Simulation summary

Within PET-MAD-S 1.6 (machine-learned potential), tetragonal Ti4Mo5 in No. 139 is found to have a single-crystal elastic constant C44 of 32.77 GPa, a highest Γ-point phonon frequency of the simulation cell of 261.8 cm^-1, a VRH Poisson's ratio of 0.376, a polycrystalline P-wave velocity of 5.113 km/s, a vt (polycrystal) of 2.279 km/s and an elastic Debye temperature θD of 303.0 K.
tetragonal CsBaTeF in No. 129 was studied in PBEsol, where its single-crystal elastic constant C44 equals 11.54 GPa, its VRH Poisson's ratio equals 0.301, its polycrystalline P-wave velocity equals 2.835 km/s, its vt (polycrystal) equals 1.513 km/s and its elastic Debye temperature θD equals 157.4 K.
Within PET-OMAD-S (machine-learned potential), tetragonal Zr4AuIn3 in No. 123 is found to have a single-crystal elastic constant C44 of 78.30 GPa, a VRH Poisson's ratio of 0.305, a polycrystalline P-wave velocity of 4.236 km/s, a vt (polycrystal) of 2.245 km/s and an elastic Debye temperature θD of 272.4 K.
Zr5Ti4Ir4 in I4/m was studied in PET-OMat-S (machine-learned potential), where its single-crystal elastic constant C44 equals 48.68 GPa, its VRH Poisson's ratio equals 0.391, its polycrystalline P-wave velocity equals 4.444 km/s, its vt (polycrystal) equals 1.882 km/s and its elastic Debye temperature θD equals 237.9 K.
hexagonal Co12CuPd3 in No. 187 was studied in PET-OMat-S (machine-learned potential), where its single-crystal elastic constant C44 equals 63.91 GPa, its highest Γ-point phonon frequency of the simulation cell equals 320.0 cm^-1, its mixing energy relative to Co3Cu and Co3Pd in the P-6m2 structure equals -6.828 meV atom⁻¹, its VRH Poisson's ratio equals 0.305, its polycrystalline P-wave velocity equals 5.422 km/s and its vt (polycrystal) equals 2.871 km/s.
tetragonal BaCuSn3 in No. 107 was studied in MACE-MPA-0 (machine-learned potential), where its single-crystal elastic constant C44 equals 21.23 GPa, its VRH Poisson's ratio equals 0.344, its polycrystalline P-wave velocity equals 3.214 km/s, its vt (polycrystal) equals 1.568 km/s and its elastic Debye temperature θD equals 173.8 K.
Within Stillinger-Weber (force field), trigonal Cd2Hg4S5Te in No. 143 is found to have a single-crystal elastic constant C44 of 23.96 GPa, a highest Γ-point phonon frequency of the simulation cell of 357.4 cm^-1, a VRH Poisson's ratio of 0.311, a polycrystalline P-wave velocity of 3.737 km/s, a vt (polycrystal) of 1.957 km/s and an elastic Debye temperature θD of 219.2 K.
tetragonal Ba4SbTe2Cl in No. 139 was studied in MACE-MPA-0 (machine-learned potential), where its single-crystal elastic constant C44 equals 10.77 GPa, its VRH Poisson's ratio equals 0.238, its polycrystalline P-wave velocity equals 3.173 km/s, its vt (polycrystal) equals 1.861 km/s and its elastic Debye temperature θD equals 175.2 K.
Within PET-OMat-S (machine-learned potential), Ru2PtAl3 in P4/mmm is found to have a single-crystal elastic constant C44 of 99.17 GPa, a VRH Poisson's ratio of 0.291, a polycrystalline P-wave velocity of 5.748 km/s, a vt (polycrystal) of 3.120 km/s and an elastic Debye temperature θD of 431.6 K.
Within MACE-MPA-0 (machine-learned potential), tetragonal Sr2NbO4 in No. 139 is found to have a single-crystal elastic constant C44 of 41.12 GPa, a VRH Poisson's ratio of 0.311, a polycrystalline P-wave velocity of 5.947 km/s, a vt (polycrystal) of 3.115 km/s and an elastic Debye temperature θD of 420.6 K.
trigonal CsHgTlCl6 in No. 149 was studied in MACE-MPA-0 (machine-learned potential), where its single-crystal elastic constant C44 equals 3.44 GPa, its VRH Poisson's ratio equals 0.345, its polycrystalline P-wave velocity equals 1.800 km/s, its vt (polycrystal) equals 0.876 km/s and its elastic Debye temperature θD equals 87.43 K.
Within PET-OMat-S (machine-learned potential), tetragonal MoNiAu2 in No. 99 is found to have a single-crystal elastic constant C44 of 34.87 GPa, a VRH Poisson's ratio of 0.389, a polycrystalline P-wave velocity of 3.851 km/s, a vt (polycrystal) of 1.639 km/s and an elastic Debye temperature θD of 221.4 K.
rhombohedral RbNaTlBi in No. 160 was studied in MACE-MPA-0 (machine-learned potential), where its single-crystal elastic constant C44 equals 4.99 GPa, its VRH Poisson's ratio equals 0.248, its polycrystalline P-wave velocity equals 1.875 km/s, its vt (polycrystal) equals 1.085 km/s and its elastic Debye temperature θD equals 103.1 K.
Co2Pd2Ni in I4mm was studied in EAM (force field), where its single-crystal elastic constant C44 equals 87.39 GPa, its VRH Poisson's ratio equals 0.356, its polycrystalline P-wave velocity equals 4.917 km/s, its vt (polycrystal) equals 2.322 km/s and its elastic Debye temperature θD equals 333.4 K.
Within Stillinger-Weber (force field), Zn3Se2Te in P63mc is found to have a single-crystal elastic constant C44 of 25.50 GPa and a VRH Poisson's ratio of 0.316.
hexagonal Y3Ag3Si2Ge in No. 189 was studied in PET-OMat-S (machine-learned potential), where its single-crystal elastic constant C44 equals 61.91 GPa, its VRH Poisson's ratio equals 0.264, its polycrystalline P-wave velocity equals 4.758 km/s, its vt (polycrystal) equals 2.695 km/s and its elastic Debye temperature θD equals 326.2 K.
Within PET-OMat-S (machine-learned potential), Mg3Ir2PdIn3 in P-62m is found to have a single-crystal elastic constant C44 of 43.81 GPa, a VRH Poisson's ratio of 0.329, a polycrystalline P-wave velocity of 4.021 km/s, a vt (polycrystal) of 2.032 km/s and an elastic Debye temperature θD of 256.2 K.
Within PET-MAD-S 1.6 (machine-learned potential), trigonal RbMoTeO6 in No. 149 is found to have a single-crystal elastic constant C44 of 12.26 GPa, a VRH Poisson's ratio of 0.327, a polycrystalline P-wave velocity of 4.221 km/s, a vt (polycrystal) of 2.139 km/s and an elastic Debye temperature θD of 277.2 K.
RbNbCl6 in R-3 was studied in r²SCAN, where its single-crystal elastic constant C44 equals 7.94 GPa, its VRH Poisson's ratio equals 0.263, its polycrystalline P-wave velocity equals 2.813 km/s, its vt (polycrystal) equals 1.595 km/s and its elastic Debye temperature θD equals 174.5 K.
Within PET-OMat-S (machine-learned potential), hexagonal Ru5Ir in No. 189 is found to have a single-crystal elastic constant C44 of 152.2 GPa, a VRH Poisson's ratio of 0.260, a polycrystalline P-wave velocity of 6.264 km/s, a vt (polycrystal) of 3.570 km/s and an elastic Debye temperature θD of 491.6 K.
Within PET-OMAD-S (machine-learned potential), Ca5PdAg4 in P4/mmm is found to have a single-crystal elastic constant C44 of 24.81 GPa, a VRH Poisson's ratio of 0.297, a polycrystalline P-wave velocity of 3.711 km/s, a vt (polycrystal) of 1.995 km/s and an elastic Debye temperature θD of 231.7 K.
KLiSe in P4/nmm was studied in r²SCAN, where its single-crystal elastic constant C44 equals 13.27 GPa, its VRH Poisson's ratio equals 0.246, its polycrystalline P-wave velocity equals 4.139 km/s, its vt (polycrystal) equals 2.401 km/s and its elastic Debye temperature θD equals 273.7 K.
Within SevenNet-0 (machine-learned potential), trigonal lithium hexafluorotitanate in No. 162 is found to have a single-crystal elastic constant C44 of 31.53 GPa, a VRH Poisson's ratio of 0.263, a polycrystalline P-wave velocity of 5.671 km/s, a vt (polycrystal) of 3.217 km/s and an elastic Debye temperature θD of 483.6 K.
Within MACE-MPA-0 (machine-learned potential), Y2Rh2Au in P4/mbm is found to have a single-crystal elastic constant C44 of 39.69 GPa, a VRH Poisson's ratio of 0.382, a polycrystalline P-wave velocity of 3.888 km/s, a vt (polycrystal) of 1.697 km/s and an elastic Debye temperature θD of 208.2 K.
Within r²SCAN, tetragonal CaPbTeS in No. 123 is found to have a single-crystal elastic constant C44 of 17.57 GPa, a mixing energy relative to CaPbTe2 and CaPbS2 in the P4/mmm structure of 109.0 meV atom⁻¹, a VRH Poisson's ratio of 0.255, a polycrystalline P-wave velocity of 3.853 km/s, a vt (polycrystal) of 2.209 km/s and an elastic Debye temperature θD of 235.8 K.
tetragonal Pd9ZnBi2 in No. 123 was studied in PET-MAD-S 1.6 (machine-learned potential), where its single-crystal elastic constant C44 equals 52.15 GPa and its VRH Poisson's ratio equals 0.352.
Within SevenNet-0 (machine-learned potential), trigonal Fe3Co3Ni4 in No. 156 is found to have a single-crystal elastic constant C44 of 48.56 GPa and a VRH Poisson's ratio of 0.325.
Within SevenNet-0 (machine-learned potential), tetragonal CoPtNi2 in No. 123 is found to have a single-crystal elastic constant C44 of 90.64 GPa and a VRH Poisson's ratio of 0.362.
Within PET-OMAD-S (machine-learned potential), VW3 in Immm is found to have a single-crystal elastic constant C44 of 97.38 GPa, a VRH Poisson's ratio of 0.334, a polycrystalline P-wave velocity of 4.894 km/s, a vt (polycrystal) of 2.443 km/s and an elastic Debye temperature θD of 330.6 K.
tetragonal Rh4InSn6 in No. 121 was studied in MACE-MPA-0 (machine-learned potential), where its single-crystal elastic constant C44 equals 44.78 GPa, its VRH Poisson's ratio equals 0.320, its polycrystalline P-wave velocity equals 4.358 km/s, its vt (polycrystal) equals 2.244 km/s and its elastic Debye temperature θD equals 269.6 K.
trigonal SrAu2Ga2Sn in No. 164 was studied in PET-OMat-S (machine-learned potential), where its single-crystal elastic constant C44 equals 14.36 GPa, its VRH Poisson's ratio equals 0.367, its polycrystalline P-wave velocity equals 2.819 km/s, its vt (polycrystal) equals 1.292 km/s and its elastic Debye temperature θD equals 152.2 K.
Within PBEsol, VWCr2 in Fm-3m is found to have a single-crystal elastic constant C44 of 89.45 GPa, a VRH Poisson's ratio of 0.315, a polycrystalline P-wave velocity of 6.212 km/s, a vt (polycrystal) of 3.228 km/s and an elastic Debye temperature θD of 460.7 K.